First-principles data

- PdMn$_3$P$_4$ (space group P2$_1$/m): DFT (r2SCAN) compression modulus 117 GPa
- ZrScAg$_3$Te$_5$ (space group Cm): r2SCAN+rVV10 D$_{calc}$ 6.52 g/cm3, cohesive energy 3.86 eV per atom